DFT results

When monoclinic GaAlO3 (C2/m) is calculated with r²SCAN, the energy separation between the two highest valence bands is 0.32 eV.
We ran r²SCAN on MgPd5Ag2 (I4/mmm) and found that its shear modulus G is 45.5 GPa, its Young's modulus (Y) is 123 GPa, its Poisson coefficient is 0.35, its ρ_calc is 10.3 g/cc, its bulk modulus is 141 GPa and its universal elastic anisotropy index is 1.4.
When antiperovskite AlEr3C is calculated with r²SCAN, the mean atoms-in-molecules (AIM) basin volume for Er is 17.8 Å3, the mean atoms-in-molecules (AIM) basin volume for Al is 40.3 Å3 and the mean atoms-in-molecules (AIM) basin volume for C is 17.4 Å3.
When In2Mg2Se5 (P-3m1) is calculated with r2SCAN+rVV10, the energy separation between the two highest valence bands is 0.00 eV.
When Al16Os7Zr6 (Fm-3m) is calculated with r²SCAN, the real dielectric function ε1(633 nm) is -1.1 and the Im(ε) at 633 nm is 19.
We ran r²SCAN on V9Se8 (P1) and found that its single-crystal elastic constant C45 is -1.2 GPa, its single-crystal elastic constant C46 is 8.1 GPa and its single-crystal elastic constant C56 is 3.7 GPa.
When Rh5FeMg4 (P4/mmm) is calculated with r²SCAN, the single-crystal elastic constant C11 is 224 GPa, the single-crystal elastic constant C12 is 109 GPa, the single-crystal elastic constant C13 is 99.5 GPa, the single-crystal elastic constant C33 is 207 GPa, the single-crystal elastic constant C44 is 87.1 GPa and the single-crystal elastic constant C66 is 87.5 GPa.
We ran r²SCAN on ordered Sr1.5Ca0.5Au3Sn2 (R-3m) and found that its B0 is 58 GPa.
When AuMnKS2 (Cmme) is calculated with r2SCAN+rVV10, the enthalpy of formation is -0.97 eV atom⁻¹.
We ran r2SCAN+U on CoLa4LiO8 (Cmmm) and found that its shear modulus G is 80.2 GPa, its Young's modulus (Y) is 203 GPa, its Poisson coefficient is 0.27, its ρ_calc is 6.82 g/cc, its bulk modulus is 143 GPa and its universal elastic anisotropy index is 0.11.
When Ga2In2Y3 (C2/m) is calculated with r²SCAN, the theoretical energy band gap is 0.00 eV.
We ran r²SCAN on FrLi5B2O6 (C2/c) and found that its electron effective mass is 0.51 m₀.
We ran r²SCAN on WHfMgO6 (P42nm) and found that its electron effective mass is 2.30 m₀.
We ran r2SCAN+rVV10 on NaSrInI4 (Imma) and found that its enthalpy of formation is -1.34 eV atom⁻¹.
When IrBi4 (I41/a) is calculated with r2SCAN+rVV10, the imaginary part of the dielectric constant due to interband transitions at 0.5 eV is 81, the imaginary part of the dielectric constant due to interband transitions at 0.75 eV is 63, the imaginary part of the dielectric constant due to interband transitions at 1 eV is 55, the imaginary part of the dielectric constant due to interband transitions at 1.25 eV is 39, the imaginary part of the dielectric constant due to interband transitions at 1.5 eV is 29 and the imaginary part of the dielectric constant due to interband transitions at 2 eV is 21.
When HgN3 (P21/c) is calculated with HSE, the theoretical Eg^dir is 3.14 eV, the bandgap calculated with spin–orbit coupling (SOC) is 3.02 eV and the theoretical Eg^dir (with SOC) is 3.02 eV.
We ran r²SCAN on TaZr14Hf (Amm2) and found that its 5d orbital population per Hf atom (occupied states) is 2.9, its band center ε_5d − EF of occupied Hf states is -1.46 eV, its 4d orbital population per Zr atom (occupied states) is 3.1, its band center ε_4d − EF of occupied Zr states is -1.43 eV, its 5d orbital population per Ta atom (occupied states) is 4.1 and its band center ε_5d − EF of occupied Ta states is -1.55 eV.
When Co2BaSbF8 (P-1) is calculated with r2SCAN+U, the 5p orbital population per Ba atom (occupied states) is 5.9, the band center ε_5p − EF of occupied Ba states is -13.76 eV, the 3d orbital population per Co atom (occupied states) is 7.5, the band center ε_3d − EF of occupied Co states is -3.46 eV, the 5s orbital population per Sb atom (occupied states) is 1.9 and the band center ε_5s − EF of occupied Sb states is -9.37 eV.
When Ga2NiV (P4/mmm) is calculated with r²SCAN, the mean net atomic charge of V from Bader analysis is 0.89 e, the mean net atomic charge of Ni from Bader analysis is -0.53 e and the mean net atomic charge of Ga from Bader analysis is -0.18 e.
We ran r2SCAN with spin–orbit coupling on Ag2CaGeS4 (I222) and found that its SOC-induced valence-band spin splitting is 0.00 meV, its spin-splitting coefficient αVB is 0.05 eV Å and its conduction-band spin splitting Δc is 0.00 meV.
We ran r²SCAN on InBa8Ge2 (C2/m) and found that its shear modulus G is 9.6 GPa, its Young's modulus (Y) is 24.1 GPa, its Poisson coefficient is 0.26, its ρ_calc is 4.62 g/cc, its bulk modulus is 16.2 GPa and its universal elastic anisotropy index is 0.44.
When FeWTi2 (P4/mmm) is calculated with r²SCAN, the reflectance at a wavelength of 450 nm is 51 %, the reflectance at a wavelength of 550 nm is 51 %, the reflectance at a wavelength of 633 nm is 54 % and the reflectance at a wavelength of 650 nm is 55 %.
When Ba2RhAu3Sn4 (P-4m2) is calculated with r²SCAN, the mean net atomic charge of Ba from Bader analysis is 1.32 e, the mean net atomic charge of Rh from Bader analysis is -0.74 e, the mean net atomic charge of Au from Bader analysis is -1.02 e and the mean net atomic charge of Sn from Bader analysis is 0.29 e.
When Eu2CN2F2 (P-3m1) is calculated with r²SCAN, the electric field gradient (EFG) Vzz at nitrogen nuclei is 1.43 ×10²¹ V/m², the EFG asymmetry (N) is 0.00, the unsigned quadrupole coupling constant (QCC) of N is 0.707 MHz, the position of the highest-frequency peak in the nitrogen NQR spectrum is 0.530 MHz, the electric field gradient (EFG) Vzz at fluorine nuclei is -0.052 ×10²¹ V/m² and the EFG asymmetry (F) is 0.00.